Calculated properties

B3 aluminum phosphide, (111) biaxial strain, ε = -0.8% by DFT-HSE06 => calculated Eg 2.3 eV [lab value: unstrained AlP (zinc blende, F-43m): band gap = 2.43 eV (298 K)]
ordered ZnSe0.8Te0.2 in R3m by DFT-PBEsol => hole effective mass (harmonic mean over directions) 0.242 m₀, polycrystalline shear modulus in the Voigt-Reuss-Hill approximation 27.61 GPa, E_Hill 71.99 GPa, elastic tensor component C11 104.4 GPa, elastic tensor component C12 42.12 GPa
C2NbTa2 in R-3m by DFT (LDA) => ΔHf -0.7 eV atom⁻¹
KTlSeS in Ima2, +2.25% uniaxial strain along [010], other dimensions held by HISS+SOC => calculated smallest direct gap 2.386 eV
Mn2P in I4/mcm, +1.2% shear strain between [001] and [110] by optB86b-vdW => density of states within about 0.2 eV of the Fermi energy 1.206 states/eV per atom, total energy per atom referenced to zero strain 0.461 meV/atom, shearing stress 1.131 GPa
YScIn2N4 in Cm by DFT (LDA) => calculated smallest direct gap 1.213 eV
SnTe (tin(II) telluride) in Pnma by r2SCAN+SOC => calculated Eg 0.3 eV [lab value: SnTe (rock salt): band gap = 0.18 eV (300 K, direct)]
Br2ClNbO in C2, ε_[100] = -2.4%, uniaxial by r2SCAN+D3(BJ) => lattice parameter a 12.69 Å, unit cell dimension b 3.904 Å, length of lattice vector c 11.21 Å, mass density 4.078 g/cm^3, average nearest-neighbor distance 2.192 Å, smallest first-neighbour distance of niobium 1.778 Å